DFT results

Compound  System  Method  Remark  Log10 of the net rate per site in s⁻¹, ignoring competing reactions (150 °C)  Log10 of the net rate per site in s⁻¹, ignoring competing reactions (250 °C)  Log10 of the net rate per site in s⁻¹, ignoring competing reactions (350 °C)
amorphous HfO2 with 6.7 OH per nm²  reaction Hf(NMe2)4 → HfC8H24N4(H)* (in which the surface's O-H bond parts, with what it took from the surface in brackets; Hf(NMe2)4 = tetrakis(dimethylamido)hafnium) at a full inhibitor layer of phenylphosphonic acid (bound by PhPO3H2 + OH* → PC6H5O3* + H* + H2O; 3.3 per nm²), less one molecule per cell,, 1.19 nm² cell, gas at 10 Pa  transition-state theory on r2SCAN+rVV10  not checked against measurements; from a constrained structure, not a true saddle; one patch of a glass that a learned potential made; the product can fall back, so it assumes a further step that takes 1 s; the top may be a constrained point on the way into the layer; with estimated vibrations  -8.0  -10.5  -12.1